Calculations on Al on Ti's site next to Mg on Ti's site in rutile TiO2 [P42/mnm] (charge 0, spin 1/2, about C1 symmetry, nucleus: O with 1 O at 1.33 Å, 1 Al at 2.04 Å and 1 Ti at 2.23 Å, with the most spin) with HSE06 (remark: a lower, rearranged state exists) yield a ¹⁷O Fermi contact term of -44.7 MHz, an A_dip(¹⁷O) (A∥ = A_iso + 2A_dip) of -85.0 MHz, a ¹⁷O quadrupole coupling constant of -14.2 MHz, an asymmetry parameter of the electric-field-gradient (EFG) tensor of 0.88, a N↑ − N↓ in the atom's Voronoi cell of 0.481 electrons and a s contribution to the site's PAW-sphere spin magnetisation of 0.009 electrons.

With rev-vdW-DF2, we obtain for the band of the O-H stretch of hydrogen-bonded OH bonded to Hf and Si (the higher in wavenumber of 2 such; one mode per cell) at the reacting site after the step O-H* + Hf(NMe2)4 → O-Hf(NMe2)3* + HNMe2 on 4H-SiC(0001) slab with one OH adsorbed on every first-layer Si atom (1.0 nm² cell) (remark: an idealized termination; the product may have lower forms) a harmonic vibrational frequency of 3402 cm^-1.

Calculations on interfacial W in coherently matched Rh(111)/Ru(0001) (one solute atom per 0.75 nm², matched at 1:1 surface cells, rotated by 0°, Ru strained by -0.6% and -0.6%) with r2SCAN (remark: not checked against measurements; an idealized interface, with no sites tried inside the Ru; the host has moments that may be an artifact; the conductor would break within itself first) yield an energy change on moving the solute from a substitutional site in bulk rhodium to the ruthenium fracture surface (negative if bound) of 2.78 eV.

With r2SCAN, we obtain for an O atom (bonded to 2 Ga and 1 Zn; 3.63 Å from the defect) at interstitial H (charge -1; as a hydroxyl; nearest metals Ga at 2.4 Å, Zn at 2.4 Å, Zn at 2.5 Å, Ga at 3.0 Å and Ga at 3.4 Å) in a-Ga-Zn-O (cation ratio Ga:Zn = 2:1) (remark: not checked against measurements; a learned potential made the glass; metals trap two of the electrons; includes a lasting rearrangement of the glass; without the cell's charged background, about 0.2 eV higher per unit of positive charge; with the core hole its sign may differ) an O 1s XPS binding energy shift (initial-state approximation) referenced to the mean of all O sites in the defect-free film of 0.03 eV and a change in the atom's initial-state O 1s binding energy on introducing the defect of -0.12 eV.

Calculations on H₂O(ads) → OH(ads) + H(ads) on MeCp-covered Ir(211) (1.6 MeCp/nm²) (1.82 nm² cell) with RPBE//rev-vdW-DF2 yield an energy barrier for the surface reaction from the adsorbed initial state of 0.55 eV and an E_TS − E(separately adsorbed products) of 1.23 eV.

With r²SCAN+rVV10, we obtain for a wurtzite Al₀.₆₇Sc₀.₃₃N(0001) film sandwiched between two Mo(110) electrodes under short-circuit boundary conditions (8 cation planes thick, ordered alloy with zigzag chains of the rarer cation, bcc Mo strained to fit the film, single domain, with 1/3 O added for each outermost cation at its top interface, at the bottom electrode) (remark: this method missed its lab check; an interface reacted; includes any change in the interface's bonding) an n-type SBH difference between polarization states (away from minus toward the electrode) of -0.43 eV and an effective screening length λ of -0.018 Å.

With r²SCAN ΔSCF, we obtain for a Ta atom (bonded to 5 C at 2.15 to 2.29 Å; 2.4 Å from the defect's centre; 4.4 Å into the electrode from the electrode's outer plane) at a C vacancy (4.4 Å into the electrode from the electrode's outer plane) in a stack of monoclinic HfO₂(001) sandwiched between TaC(001) electrodes (remark: atoms' shifts narrowly missed their lab check; one small model of the interface; the stack has a lower, rebuilt form) a Ta 4f binding energy relative to gas-phase TaF₅ (solid referenced to the Fermi level, gas to the vacuum level) of -12.25 eV and a Ta 4f core-electron binding energy (CEBE) minus its mean inside the electrode without the defect of -0.27 eV.

Calculations on the loss of one F atom from adsorbed Hf(NH)F₄ to the Hf/N-terminated HfN(100) surface, leaving Hf(NH)F₃* and F* with harmonic transition-state theory on optB88-vdW//rev-vdW-DF2 (remark: the same calculation in rev-vdW-DF2 missed its lab check on barriers) yield a log10 k_f(200 °C) in s⁻¹ of -0.5, a log10 k_f(300 °C) in s⁻¹ of 1.8, a log10 k_f(400 °C) in s⁻¹ of 3.5 and a log10 of the reverse rate coefficient in s⁻¹ per surface site at 300 °C, for unit coverages of the reacting species of 5.8.

Calculations on an O atom (bonded to 2 Ga and 2 Zn; 3.10 Å from the defect) at an O vacancy (charge 0; the missing O was bonded to 2 In and 1 Zn; nearest metals In at 1.7 Å, In at 1.9 Å, Zn at 2.0 Å, Zn at 2.9 Å and Ga at 3.6 Å) in amorphous In-Ga-Zn oxide (In:Ga:Zn = 2:1:2) with HSE06 on r²SCAN geometries (remark: such values missed their lab check; a learned potential made the glass) yield an oxygen-17 quadrupolar coupling C_Q of -2.27 MHz.

With RPBE//r²SCAN+rVV10, we obtain for the etch step CH3F(g) → CH3 (on 1 Mo) + F (on 1 Mo) (CH3F breaking its C-F bond) on bare beta-Mo₂N(001) (1.44 nm² cell) (remark: not checked against measurements; its electronic state is in doubt; r2SCAN+rVV10's magnetism here may be an artefact; the surface is metastable, as it has a lower form) a binding energy of the reactant on the surface before reaction (negative if bound) of 0.07 eV and a ΔE from the separated reactants to the product of -1.57 eV.

Calculations on Zn_Al-Zr_Al in wurtzite aluminium nitride (charge -1, spin 1/2, about Cs symmetry, nucleus: Al with 4 N at 1.86 to 1.91 Å, 3.32 Å from the atom with the most spin, mean of 2 alike) with r²SCAN on HSE06 geometries (remark: the isotropic part lacks core polarization) yield a ²⁷Al isotropic hyperfine coupling constant of 12.6 MHz and a ²⁷Al dipolar hyperfine coupling b (A_∥ = a_iso + 2b) of 1.23 MHz.

With r²SCAN+rVV10, we obtain for wurtzite ZnO with S on 8.33% of the anion sites (stress-free, Zn48O44S4 cell, lowest unconstrained path found for polarization reversal in 48 formula units) a transition-state volume per cation of 24.90 Å^3, a (c/a)_TS of 1.607 and a calculated band gap (at the transition state) of 1.28 eV.